| formula | symmetry | system | functional | remark | result |
|---|---|---|---|---|---|
| Na2CuAs | Cmcm | - | HSEsol | - | calculated band gap E_g 1.2 eV |
| V7W6 | R-3m | (10-11) surface, 4.2 Å thick film | DFT (r2SCAN) | - | calculated band gap E_g 0.0 eV |
| In2SnTe | I-42d | Cd-on-In substitution (Cd_{In}), substitution level 1/16 | PET-OMat-S (machine-learned potential) | - | ΔE_sub 0.3 eV |
| ScZr5N6 | C2/m | (010) surface, 9.6 Å thick film | DFT-PBEsol | - | work function φ 2.7 eV |
| Ba2RuInO6 | Fm-3m | Cl-on-O substitution (Cl_{O}), substitution level 1/18 | hybrid DFT (HSE06) | not the ground state | ΔE_sub 2.0 eV |
| NbFePd14 | P4/mmm | neutral Fe-on-Pd antisite (site 4 of 5), 32-atom cell | optB86b-vdW | - | average DOS within approximately ±0.4 eV of the Fermi level 1.013 states/eV per atom; spin polarisation of the electronic states near the Fermi level -14.50 %; total spin moment per cell 11.78 μB; maximum site-projected spin moment 3.179 μB |
| Cs2MnSnTe4 | Fddd | (001) surface, 12.7 Å thick film | HISS | - | magnetic moment 0.6 μ_B/atom |
| AgIn4 | I4/mmm | (110) surface, 7.0 Å thick film | hybrid DFT (HSE06) | doubtful: it includes the strain energy of another functional's geometry | surface energy per unit area 0.4 J/m² |
| Nb4VGa3 | I4/mcm | (101) surface, 8.9 Å thick film | DFT-PBEsol | - | average DOS within approximately ±0.2 eV of the Fermi level 0.955 states/eV per atom |
| Ga5PSb4 | Imm2 | - | hybrid DFT (HSE06) | doubtful: it includes the strain energy of another functional's geometry | heat of formation -0.3 eV atom⁻¹ |
| Sr2LaF8 | Immm | - | hybrid DFT (HSE06) | doubtful: it includes the strain energy of another functional's geometry | heat of formation -3.6 eV atom⁻¹ |
| In8PAs6Sb | Fmm2 | neutral Li interstitial, 32-atom cell, from the pure elements | r2SCAN+D3(BJ)-ATM | doubtful | formation energy E_f -0.3 eV |